Calculated properties

Q: What does HSE06 give for V$_2$Sn (I4/mmm, tetragonal) (+2% biaxial strain in the (100) plane)?
A: The computed band gap is 0.00 eV.